Computed values

compound & system & method & remark & result \\
\hline
gas-phase abstraction Ru(chd)(CO)3 + CH3 → Ru(cyclo[CH2CHCHCHCHCH])(CO)3 + CH4 & chd: 1,3-cyclohexadiene & ωB97M-V//ωB97X-D3(BJ) & this method missed its lab check on activation energies & ΔH‡(298 K) relative to separated reactants on the doublet surface 33.5 kJ mol⁻¹ \\
Mo(110) (clean surface) & reaction MoCl5 → MoCl4* + Cl* at a full inhibitor layer of 2,2,6,6-tetramethyl-3,5-heptanedione (enol) (bound by Hthd → C11H19O2* + ½ H2; 1.3 per nm²), at a gas pressure of 10 Pa, in a 1.54 nm² simulation cell & transition-state theory on optB88-vdW//r²SCAN+rVV10 & not checked against measurements; an upper limit; its electronic state is in doubt; other bonds change too; with estimated vibrations & common logarithm of the net per-site reaction rate in s⁻¹ at 250 °C, competition from other reactions ignored 4.1; common logarithm of the net per-site reaction rate in s⁻¹ at 400 °C, competition from other reactions ignored 4.1; common logarithm of the net per-site reaction rate in s⁻¹ at 550 °C, competition from other reactions ignored 4.0 \\
gas-phase reaction Al(Me-amd)I2 → Al(CH3NC(CH3)NCH2)I2 + H & Me-amd: N,N'-dimethylacetamidinate & a collision-limit estimate on r²SCAN-D4//PBE0-D3(BJ) with Lindemann falloff & not checked against measurements & upper bound on the rate constant as log10(k/s⁻¹), 300 °C, 100 Pa N₂ -15.3 \\
amorphous InGaZnO4 & O atom (bonded to 1 In, 2 Ga and 1 Zn at 1.85 to 2.40 Å), defect-free, quenched sample 8 & DFT-r2SCAN & such values missed their lab check; a learned potential made the glass & ¹⁷O NMR quadrupolar coupling parameter C_Q 3.24 MHz; electric field gradient asymmetry parameter 0.37 \\